Simulation summary

[r2SCAN] austinite AsCaHO5Zn: calcium electric field gradient (V_zz) = -3.08 ×10²¹ V/m², asymmetry parameter of the electric field gradient at Ca = 0.27, absolute value of the nuclear quadrupole coupling constant of calcium = 3.04 MHz, position of the highest-frequency peak in the calcium NQR spectrum = 0.645 MHz, zinc electric field gradient (V_zz) = -9.50 ×10²¹ V/m², asymmetry parameter of the electric field gradient at Zn = 0.21
[r²SCAN+rVV10] monoclinic CoPdSb6 (cobalt palladium antimonide) in #12: cobalt electric field gradient (V_zz) = -1.89 ×10²¹ V/m², asymmetry parameter of the electric field gradient at Co = 0.47, absolute value of the nuclear quadrupole coupling constant of cobalt = 19.2 MHz, position of the highest-frequency peak in the cobalt NQR spectrum = 4.01 MHz, palladium electric field gradient (V_zz) = -1.82 ×10²¹ V/m², asymmetry parameter of the electric field gradient at Pd = 0.61